DFT results

y-Y₂Si₂O₇
functional: mBJ
remark: doubtful
effective mass of electrons: 4.26 mₑ

trigonal Ti₃HfSi₂C₆ [P3m1, no. 156], +0.8% [112̄0] uniaxial strain
functional: B3PW91
theoretical energy gap: 1.81 eV

ScIrCoSi [F-43m]
functional: r²SCAN
DOS near E_F (about ±0.2 eV): 0.264 states/eV per atom
average v_F: 5.301 10⁵ m/s
degree of spin polarisation around E_F: 93.91 %
G_H: 77.50 GPa
isotropic Young's modulus in the Voigt–Reuss–Hill (VRH) scheme: 204.9 GPa
elastic constant C11: 282.3 GPa

hexagonal CuTlO₂ [P6₃/mmc, no. 194]
functional: GGA-PBEsol
V/N: 15.3 Å³ per atom

U4Ir4TlIn [P4/m]
functional: HSE06
net spin moment: 0.84 μB per atom

ZrMo2SnSe8 [P2/m], at 4 GPa
functional: rev-vdW-DF2
V/N: 21.1 Å³ per atom

monoclinic C₁₈H₈N₄O₂ [C2/m, no. 12], under 2 GPa
functional: rVV10
theoretical energy gap: 1.25 eV

monoclinic Sn₃Cu₇ [C2/m, no. 12], +3% [001] uniaxial strain, lateral dimensions fixed
functional: r²SCAN
remark: doubtful: the k-mesh, or the interpolation on it, may be too coarse
strain energy per atom: 5.084 meV per atom
uniaxial tensile stress (negative in compression): 3.287 GPa